When the H interstitial adjacent to Ti substituting for Hf in polar orthorhombic hafnium oxide (Pca21, No. 29) (charge +2, spin 1/2, about C1 symmetry, nucleus: O with 1 Ti at 1.89 Å and 2 Hf at 2.23 to 2.55 Å, 2.23 Å from the atom with the most spin) is calculated with HSE06 (remark: the electron may be partly the host's own), the net p spin on the atom (in its PAW sphere) is 0.391 electrons.